Computed values

According to PBEsol on HSE06 geometries, substitutional Se in Si-I (charge +1, spin 1/2, about Td symmetry, nucleus: Si with 4 Si at 2.34 to 2.36 Å, 2.34 Å from the atom with the most spin, mean of 12 alike) (remark: the isotropic part lacks core polarization) has an isotropic part of the ²⁹Si hyperfine tensor of 3.38 MHz and an anisotropic ²⁹Si hyperfine constant b (A∥ = a + 2b) of 0.14 MHz.